HSE06 with spin-orbit coupling gives tetragonal KIF4 (potassium tetrafluoroiodate) in I4/mcm, no. 140 a band gap with spin-orbit coupling in HSE06 of 4.53 eV, a spin splitting at the valence edge in HSE06 of 0.000 meV, a Rashba coefficient of the valence edge in HSE06 of 0.00 eV Å, a spin splitting at the conduction edge in HSE06 of 0.000 meV, a Rashba coefficient of the conduction edge in HSE06 of 0.00 eV Å and a valley splitting of the valence edge in HSE06 of 0.000 meV.
Experiment gives AgBiTe2 (rocksalt (B1), Fm-3m) a band gap of 0.3 eV. HSE06 with spin-orbit coupling predicts that AgBiTe2 in R-3m has a band gap with spin-orbit coupling in HSE06 of 0.15 eV, a spin splitting at the valence edge in HSE06 of 0.000 meV, a Rashba coefficient of the valence edge in HSE06 of 0.00 eV Å, a spin splitting at the conduction edge in HSE06 of 0.000 meV, a Rashba coefficient of the conduction edge in HSE06 of 0.00 eV Å and a valley splitting of the valence edge in HSE06 of 0.000 meV.
HSE06 with spin-orbit coupling predicts that rhombohedral BiAu3Br6 in R-3, no. 148 has a band gap with spin-orbit coupling in HSE06 of 2.14 eV, a spin splitting at the valence edge in HSE06 of 0.000 meV, a Rashba coefficient of the valence edge in HSE06 of 0.00 eV Å, a spin splitting at the conduction edge in HSE06 of 0.000 meV, a Rashba coefficient of the conduction edge in HSE06 of 0.00 eV Å and a valley splitting of the valence edge in HSE06 of 0.000 meV.
Measurements on CuInTe2 (I-42d) find a band gap of 0.96 eV (approximate). HSE06 with spin-orbit coupling gives chalcopyrite copper indium telluride a band gap with spin-orbit coupling in HSE06 of 0.93 eV, a split-off energy of the valence edge in HSE06 of 0.727 eV, a spin splitting at the valence edge in HSE06 of 0.000 meV, a Rashba coefficient of the valence edge in HSE06 of 0.11 eV Å, a spin splitting at the conduction edge in HSE06 of 0.000 meV and a Rashba coefficient of the conduction edge in HSE06 of 0.16 eV Å.